Computed values

At the PBEsol level, orthorhombic Pb2SeTe (space group Pmc21) ((100) plane strained biaxially by +3%) (remark: doubtful) shows an E_strain of 9.656 meV/atom.